DFT results

Within HISS, interstitial H near the interface of pseudomorphic Si on Si0.75Ge0.25(001) (4.1 Å into the Si0.75Ge0.25 from interface 1, bonded to 2 Si at charge +1, bonded to 1 Si at charge -1, Fermi level at the VBM of Si0.75Ge0.25, against H2 molecules) (remark: one site in one model; not checked against measurements) is found to have a ΔEf, charge state +1 of 0.85 eV, a ΔEf, charge state 0 of 1.80 eV and a ΔEf, charge state -1 of 2.40 eV.
A pair made of a magnesium-for-zirconium substitution and a nitrogen-for-oxygen substitution in baddeleyite (zirconia) (charge state +3, at the O site coordinated by 3 Zr at 2.05–2.16 Å) was studied in r²SCAN (remark: such values missed their lab check, which had only other elements), where its Zr 3d binding energy shift relative to defect-free bulk in the initial-state approximation (single atom 2.9 Å from the defect centre) equals 0.90 eV, its Zr 3d binding energy shift relative to defect-free bulk in the initial-state approximation (single atom 3.4 Å from the defect centre) equals 0.50 eV and its Zr 3d binding energy shift relative to defect-free bulk in the initial-state approximation (single atom 3.8 Å from the defect centre) equals 0.76 eV.
One impact of a neutral 50 eV Ar atom on free sheet of graphene (incident along the normal, aimed at a point 0.1 Å from the middle of the widest gap between the top atoms, on a line that passes 1.32 Å from C at the top and 1.36 Å from C at the top, slab at 0 K, depths below the host's highest atom, negative above it) was studied in r2SCAN molecular dynamics (remark: one trajectory, not a mean), where its projectile depth after 41.2 fs equals 0.15 Å, its projectile depth after 81.8 fs equals 0.03 Å, its projectile depth after 115.4 fs equals -0.51 Å, its projectile depth after 137.8 fs equals -1.08 Å, its projectile depth after 158.7 fs equals -1.67 Å and its projectile depth after 178.9 fs equals -2.26 Å.
Within r²SCAN, an ordered alloy with Bi substituting for 1 of 8 As atoms in gallium arsenide (F-43m) (neutral Ga₈As₇Bi supercell, space group F-43m, uniaxial tension along [111], all other stress components relaxed) is found to have a strain perpendicular to both the pulling direction and [1-10] at 15% axial extension of -1.4 %, a strain perpendicular to both the pulling direction and [1-10] at 16.2% axial extension of -1.4 % and a strain perpendicular to both the pulling direction and [1-10] at 17.5% axial extension of -1.4 %.
Within rev-vdW-DF2, Ru(C6H6)(chd) adsorbed on Al-terminated RuAl(100) precovered with 6.2 CH3 per nm² (1.61 nm² cell, chd: 1,3-cyclohexadiene) is found to have a Bader net charge Q_ads of 0.00 e, a ΔΦ_ads of -0.88 eV and a highest-frequency harmonic mode of the adsorbate of 3109 1/cm.
Within HSE06-D3(BJ)//r2SCAN+rVV10, the reaction Ge-H* + Si2Cl6 → Ge-Si(SiCl3)Cl2* + HCl (ligand exchange on a hydrogen-ended surface; SiCl3 = trichlorosilyl) on Ge(100)-(2×1):H, one H per surface dimer atom (surface cell area 1.28 nm²) (remark: not checked against measurements) is found to have a precursor-state adsorption energy before reaction (negative = bound) of -0.75 eV, an energy of the separated products relative to the separated reactants of -0.16 eV, an energy of the separated products relative to the separated reactants, at the best site found of -0.23 eV, a pre-desorption reaction energy, from separated reactants to adsorbed products of -0.25 eV and a ΔE_des of the gaseous product of 0.10 eV.
ligand dissociation Rh(C₂H₄)₂(acac)* → acac* + Rh(C₂H₄)₂* on the (100) facet of Rh (acac: acetylacetonate) was studied in rev-vdW-DF2 (remark: DFT didn't follow the whole path), where its transition-state Rh–O bond length for the bond being broken equals 3.25 Å, its transition-state imaginary-mode wavenumber with immobile slab atoms, sign dropped equals 64 1/cm, its net QTAIM charge on the adsorbate in the transition state equals -0.61 e and its zero-point energy contribution to the forward activation barrier equals -0.09 eV.
Within HSE06 on r2SCAN geometries, molybdenum hopping between interstitial positions in hafnium diboride (P6/mmm) (remark: not checked against measurements; a lower path may be missing; a hybrid on so coarse a k-mesh is unreliable in a metal) is found to have a barrier to migration parallel to the (001) plane of 2.29 eV.
Within HSE06 on r2SCAN+rVV10 geometries, polar orthorhombic (Pca21) Hf0.5Zr0.5O2 with Sr on 6.25% of the cation sites and compensating vacancies on 3.12% of the O sites (clamped to the polar phase's (111) plane at +2% biaxial strain, in its own lowest orientation, one quasi-random Hf15Zr15Sr2O62 cell) (remark: not checked against measurements; the best-oriented polar phase is strongly distorted) is found to have a ΔE_HOMO relative to the polar Pca2_1 film, aligned at the anions of 0.04 eV and a CBO with respect to the polar Pca21 film, aligned at the anions of 0.26 eV.
Within r2SCAN+rVV10, a zero-bias junction of w-Al₀.₆₇Sc₀.₃₃N(0001) with Ti-terminated TiN(111) on both sides (8 cation planes thick, ordered alloy with zigzag chains of the rarer cation, rock-salt TiN strained to fit the film, single domain, with 1/3 F added for each outermost cation at its top interface, polarized toward the top interface) (remark: the same calculation in HSE06 missed its lab check; the electrode is strained by up to 5.6%) is found to have an electron barrier Φe at the interface with negative bound polarization charge of 0.58 eV, an EC − EF at the interface that the polarisation points towards of 1.28 eV, a φBp at the interface where P points from the electrode into the film of 2.73 eV and a Schottky barrier for holes ΦBp (P toward the contact) of 2.03 eV.
One He atom in SnO₂ glass (at one cell's bottleneck, in a ring of 4 Sn and 4 O atoms, centred 1.56 Å from the nearest atom of the undisturbed glass, closest contacts He to O 1.96 Å and He to O 2.04 Å) was studied in r2SCAN on r2SCAN+rVV10 geometries (remark: not checked against measurements; a learned potential made the glass), where its permeation energy barrier ΔE_perm (top of the easiest pathway through the glass, with the free gas as zero) equals 1.85 eV and its migration barrier from the lowest-energy site to the highest saddle point on the most favorable path through the glass equals 1.51 eV.
aqueous acid attack by H₃O⁺ on cluster-modeled InN (In(OH)₂(H₂O)-NH₂) with hydrolytic In-N bond rupture (reactants plus 3 explicit H2O, etchant conc. 1 M, hydrolysis route) was studied in B3LYP-D4/C-PCM (remark: this method missed its lab check; the metal has fewer neighbors than in many solids, so may react far more easily than its film; the metal may hold too few waters; ωB97M-V's barriers on metals are below measured ones), where its G(top) − G(bottom) at 25 °C for the two points that set the ωB97M-V barrier equals 56.3 kJ/mol.
Within r2SCAN molecular dynamics, the recoil ejection of TiF from the surface of initially bare TiN(100), then modified (added F: 1.4 per nm²) (kick along the outward normal to the group TiF as a whole, which has 5 Ti-N bonds to the surface and whose Ti lies 1.83 Å below the highest atom, 0.71 nm² cell at 0 K, one trajectory after a recoil of 8.762 eV) is found to have a max. TiF restoring force of 4.73 eV/Å, a TiF displacement along the outward normal at peak force of 1.21 Å, an off-normal angle of the TiF trajectory as it gets clear of the surface of 5 deg, an E∥ of TiF as it clears the surface of 0.00 eV, a kinetic energy of the TiF group about its centre of mass as it comes free of 0.07 eV and a kinetic energy in the slab upon escape of the TiF species of 0.71 eV.
Within optB88-vdW//rev-vdW-DF2, the acetylacetonate complex Al(acac)(CH₃)₂ adsorbed on the Al-terminated (10-11) surface of Ni₂Al₃ (acac: acetylacetonate) (remark: the same calculation in rev-vdW-DF2 missed its lab check on binding energies) is found to have an adsorption Gibbs free energy ΔG_ads(T, p) at T = 200 °C and p = 10 Pa, harmonic approximation of -1.28 eV, an adsorption Gibbs free energy ΔG_ads(T, p) at T = 300 °C and p = 10 Pa, harmonic approximation of -0.94 eV and an adsorption Gibbs free energy ΔG_ads(T, p) at T = 400 °C and p = 10 Pa, harmonic approximation of -0.61 eV.
C on O's site next to Ti on In's site in bixbyite In2O3 (Ia-3) (in its lowest form at each charge) was studied in DD-r2SCAN (remark: not checked against measurements), where its (2+/+) CTL above the VBM equals 2.90 eV, its d(ET − EV)/dp, +2/+1 level equals -18 meV/GPa and its ∂(E_CBM − ε(+2/+1))/∂P equals 54 meV/GPa.
A vacancy of In next to interstitial H in InGaZnO4 (P2/m) (with its cations ordered, on the In site with 6 O neighbours at a mean 2.19 Å, net spin 2 μB at charge +2 and 1 μB at charge +1) was studied in HISS (remark: the same atoms are lower as another defect; this method missed its lab check), where its (2+/+) CTL above the VBM equals 1.22 eV and its (2+/+) CTL below the CBM equals 2.82 eV.
Within r²SCAN, an O atom (bonded to 2 In and 1 Ga; 2.74 Å from the defect) at an O vacancy with one H 4.4 Å away (charge +1; as H on metal; the missing O was bonded to 1 In and 2 Ga; the metals nearest to the vacant site are Ga at 2.1 Å, Ga at 2.5 Å, In at 2.7 Å, In at 3.1 Å and Ga at 3.2 Å) in amorphous indium-gallium oxide (2:1 In:Ga) (remark: not checked against measurements; a learned potential made the glass; without the cell's charged background, about 0.2 eV higher per unit of positive charge; with the core hole its sign may differ) is found to have an initial-state chemical shift of the O 1s binding energy from its mean in the defect-free film of 0.46 eV and an initial-state O 1s core-level binding energy shift relative to the same atom in the defect-free structure of 0.15 eV.
Within PBEsol on HSE06 geometries, vanadium (V, which isn't a vacancy) on Si's site in 4H-SiC (P63mc) (4H polytype, charge 0, spin 1/2, on the quasi-cubic site of Si, about Cs symmetry, nucleus: Si with 4 C at 1.87 to 1.89 Å, 3.09 Å from the atom with the most spin, mean of 2 alike, the lower in isotropic coupling's size of 2 such) (remark: a mean over unlike nuclei or directions; not a gapped ground state in this method) is found to have a Voronoi spin population of the atom of 0.003 electrons.
An O atom (bonded to 2 Ga and 1 Zn; 2.62 Å from the defect) at interstitial H (charge -1; as H on metal; nearest metals Zn at 1.7 Å, Ga at 1.7 Å, Ga at 2.7 Å, Zn at 2.8 Å and Zn at 3.1 Å) in amorphous gallium-zinc oxide (1:2 Ga:Zn) was studied in r²SCAN (remark: not checked against measurements; a learned potential made the glass; usually not the lowest form at this charge; without the cell's charged background, about 0.2 eV higher per unit of positive charge; with the core hole its sign may differ), where its initial-state chemical shift of the O 1s binding energy from its mean in the defect-free film equals -0.01 eV and its initial-state O 1s core-level binding energy shift relative to the same atom in the defect-free structure equals -0.11 eV.
an isolated slab of 6 cation layers cleaved from bulk brookite TiO₂ parallel to (010) (top and bottom surfaces each with 5 H₂O added per 47 Å², Miller indices of the 9.2 × 5.4 × 5.1 Å cell) was studied in LDA on r2SCAN+rVV10 geometries (remark: not checked against measurements; some molecules are loosely bound and turn easily; sensitive to the arrangement of H), where its absolute vacuum-level difference between the two surfaces equals 0.00 eV.
the gas-phase ligand exchange Cu(dmap)2 + SiH2Cl2 → CuH(dmap) + SiHCl2OCH(CH2N(CH3)2)(CH3) (dmap: 1-dimethylamino-2-propoxide) was studied in ωB97X-D3(BJ), where its 298 K reaction entropy at 1 bar equals 17.9 J/(mol K) and its zero-point energy correction to the reaction enthalpy equals 1.5 kJ/mol.
polar orthorhombic HfO₂ (space group 29) with cation-site Gd at 12.5% and compensating O vacancies on 3.12% of the O sublattice (lattice-matched to the polar phase's (111) plane under -2% biaxial strain, own minimum-energy orientation, cation disorder from a single Hf₂₈Gd₄O₆₂ SQS) was studied in HSE06 on r2SCAN+rVV10 geometries (remark: not checked against measurements; 4f levels left out), where its ΔE_HOMO relative to the polar Pca2_1 film, aligned at the anions equals 0.00 eV and its CBO with respect to the polar Pca21 film, aligned at the anions equals 0.00 eV.
An O atom (neighbours Ga at 1.85 Å (which has 4 O), Ga at 1.91 Å (5 O), Ga at 2.00 Å (5 O)) in amorphous gallium-zinc oxide (5:1 Ga:Zn) (pristine, quenched model 4, 1 eV broadening, energies calibrated against the measured ZnO peak) was studied in r2SCAN with half a core hole (remark: such values missed their lab check; a learned potential made the glass), where its oxygen K-edge XAS onset (0.25 Mb cross-section threshold) equals 533.04 eV, its O K-edge XAS centroid (528–548 eV) equals 539.26 eV, its X-ray absorption peak energy Ep (O K edge, 1st of 4 peaks) equals 535.1 eV, its absorption peak position E_peak at the O K edge (peak 2 of 4) equals 536.7 eV, its position of the 3rd of 4 oxygen K-edge X-ray absorption peaks equals 538.7 eV and its O K-edge XAS peak position (4th of 4 peaks) equals 541.5 eV.
Within r2SCAN+rVV10, tetragonal Hf₀.₅Zr₀.₅O₂ in P42/nmc with La at 6.25% and Gd at 6.25% of the cation sites and O vacancies at 3.12% of the O sites for charge neutrality (fully relaxed Hf₁₄Zr₁₄La₂Gd₂O₆₂ supercell, one special quasi-random structure) (remark: not checked against measurements; the tetragonal cell is distorted, and is tetragonal only on average) is found to have an average high-frequency dielectric constant ε∞ of 4.84.